Simulation summary

Crystal & System & Theory & Remark & Closest approach between any oxygen atom and any silicon atom in the cell [Å] & Minimum Si–Si pair separation r$_{min}$ attained in the simulation box [Å] \\
\hline
Si$_2$N$_2$O & primary knock-on oxygen atom, sinoite structure with c < b < a, coordination 2 Si, 200-atom supercell at 0 K, recoil ≈3° away from [001], 79° from the nearest bond vector, path missing the O atom 4.8 Å ahead by 0.2 Å, one trajectory with a 17.2 eV recoil & r2SCAN molecular dynamics & may be off, as a trajectory didn't conserve energy well & 1.50 & 2.29 \\